rhombohedral BaBiO3 [R-3], (11-20) surface, 9.3 Å film / DFT (PBEsol) / ionization energy: 5.15 eV
ScBi2AlO6 [P21/c] / DFT (PBEsol) / shear sound speed (polycrystalline): 3.091 km s⁻¹ / Debye temperature from elastic wave velocities: 451.5 K